Computed values

Ti8C4NO3 (space group R-3m) by OFR2 -> near-Fermi-level density of states (DOS, window half-width ≈ 0.4 eV) 0.386 states/eV per atom
NiPt (space group C2/m), neutral vacancy on the Ni sublattice (next to 4 Ni and 8 Pt), calculated in a cell of 32 atoms by BEEF-vdW -> near-Fermi-level density of states (DOS, window half-width ≈ 0.4 eV) 1.450 states/eV per atom, spin polarization near the Fermi level -42.23 %, total spin moment per cell 15.3 μB, largest on-site spin moment 0.814 μB
Cu2CdSnSe2Te2 (space group Fmm2) by MS0 -> near-Fermi-level density of states (DOS, window half-width ≈ 0.4 eV) 0.132 states/eV per atom
AgCuBiO4 (space group Imma), neutral Bi-on-Cu antisite, 28-atom cell by DFT (LDA) -> near-Fermi-level density of states (DOS, window half-width ≈ 0.4 eV) 0.365 states/eV per atom, spin polarization near the Fermi level -0.76 %, total spin moment per cell 0.740 μB, largest on-site spin moment 0.437 μB
Ti3PtC2 (space group P63/mmc), neutral Ti vacancy (3-fold site), 48-atom cell by HSEsol -> near-Fermi-level density of states (DOS, window half-width ≈ 0.4 eV) 0.391 states/eV per atom
L12 Fe3Ga (space group Pm-3m), Bi substituting for Ga, 1 in 8 by DFT (r2SCAN) -> near-Fermi-level density of states (DOS, window half-width ≈ 0.4 eV) 0.461 states/eV per atom, spin polarization near the Fermi level -31.52 %, total spin moment per cell 59.76 μB, largest on-site spin moment 2.660 μB
Zr5Mo (space group P4/mmm) by DFT (LDA) -> near-Fermi-level density of states (DOS, window half-width ≈ 0.4 eV) 1.520 states/eV per atom
Sc3SiS2 (space group Immm), neutral H interstitial, 30-atom cell by SOGGA -> near-Fermi-level density of states (DOS, window half-width ≈ 0.4 eV) 0.338 states/eV per atom
TaW3S3Se5 (space group P3m1), neutral H at an interstitial site, calculated in a cell of 36 atoms by rev-vdW-DF2 -> near-Fermi-level density of states (DOS, window half-width ≈ 0.4 eV) 0.168 states/eV per atom
Mn2FeCoC4 (space group C2) by hybrid DFT (HSE06) -> near-Fermi-level density of states (DOS, window half-width ≈ 0.4 eV) 0.268 states/eV per atom, spin polarization near the Fermi level 22.96 %, largest on-site spin moment 2.857 μB
calcium diantimonide (CaSb2) (space group Fddd), Bi-for-Sb substitution (next to 4 Ca and 8 Sb), substituted fraction x = 1/16 by DFT (r2SCAN) (remark: doubtful) -> near-Fermi-level density of states (DOS, window half-width ≈ 0.4 eV) 0.281 states/eV per atom
Mn2PdNi3 (space group P2/m) by optPBE-vdW -> near-Fermi-level density of states (DOS, window half-width ≈ 0.4 eV) 0.997 states/eV per atom, spin polarization near the Fermi level 21.80 %, largest on-site spin moment 3.440 μB
MoRuCoAl9 (space group P1) by DFT-PBEsol -> near-Fermi-level density of states (DOS, window half-width ≈ 0.4 eV) 0.385 states/eV per atom, spin polarization near the Fermi level -32.86 %, largest on-site spin moment 0.942 μB
BaPdP (space group P-6m2), neutral vacancy on the Ba sublattice, calculated in a cell of 24 atoms by MVS (remark: doubtful) -> near-Fermi-level density of states (DOS, window half-width ≈ 0.4 eV) 0.670 states/eV per atom
Pt9Zn2In (space group P4/mmm), neutral Pt vacancy (site 2 of 4), 24-atom cell by hybrid DFT (HSE06) -> near-Fermi-level density of states (DOS, window half-width ≈ 0.4 eV) 0.578 states/eV per atom
RhPt2Cu5 (space group I4/mmm), neutral Cu on the Pt site, calculated in a cell of 32 atoms by DFT-PBEsol -> near-Fermi-level density of states (DOS, window half-width ≈ 0.4 eV) 0.798 states/eV per atom
Ba4N2F (space group R-3m), O substituting for N, 1 in 8 by r2SCAN+rVV10 -> near-Fermi-level density of states (DOS, window half-width ≈ 0.4 eV) 0.293 states/eV per atom
YSc2O4 (space group Cmcm), neutral Sc on the Y site, calculated in a cell of 42 atoms by r2SCAN+D3(BJ)-ATM -> near-Fermi-level density of states (DOS, window half-width ≈ 0.4 eV) 0.234 states/eV per atom
NbWCo6 (space group P-6m2), Fe-for-Co substitution (site 1 of 2), substituted fraction x = 1/18 by HISS -> near-Fermi-level density of states (DOS, window half-width ≈ 0.4 eV) 0.330 states/eV per atom
MnAgIn2Te4 (space group I-42m) by r2SCAN+rVV10 -> near-Fermi-level density of states (DOS, window half-width ≈ 0.4 eV) 0.329 states/eV per atom, spin polarization near the Fermi level -42.30 %, largest on-site spin moment 4.378 μB
Zr6RhSb2 (space group P31m) by DFT (r2SCAN) -> near-Fermi-level density of states (DOS, window half-width ≈ 0.4 eV) 0.743 states/eV per atom
ThSi2-type yttrium disilicide by DFT-PBEsol -> near-Fermi-level density of states (DOS, window half-width ≈ 0.4 eV) 0.415 states/eV per atom
Ti2RhSi2 (space group P4/mbm), Ga-for-Si substitution, substituted fraction x = 1/12 by hybrid DFT (HSE06) -> near-Fermi-level density of states (DOS, window half-width ≈ 0.4 eV) 0.309 states/eV per atom
HfTi2NbN4 (space group Cmmm) by DFT (r2SCAN) -> near-Fermi-level density of states (DOS, window half-width ≈ 0.4 eV) 0.409 states/eV per atom